DFT results

compound & symmetry & system & method & result \\
\hline
wurtzite ZnO & No. 186 & nearest-neighbor In_Zn–V_Zn pair, charge +1, spin 1, about Cs symmetry, nucleus: Zn with 4 O at 1.93 to 2.02 Å, 2.02 Å from the atom with the most spin, mean of 2 alike & DD-PBE0 on HSE06 geometries & quadrupole coupling eQVzz/h of ⁶⁷Zn 17.8 MHz; net spin on the atom (in its Voronoi cell) 0.009 electrons \\
InGaZnO4 & No. 10 & Ir_Ga defect, Ga and Zn ordered in rows, charge +1, spin 1/2, about Cs symmetry, nucleus: Zn with 4 O at 1.95 to 2.05 Å, 3.45 Å from the atom with the most spin, mean of 2 alike & HSE06 hybrid DFT & quadrupole coupling eQVzz/h of ⁶⁷Zn 16.2 MHz; field-gradient asymmetry η 0.49; net spin on the atom (in its Voronoi cell) 0.006 electrons; net s spin on the atom (in its PAW sphere) 0.002 electrons; net p spin on the atom (in its PAW sphere) 0.003 electrons; net d spin on the atom (in its PAW sphere) 0.003 electrons \\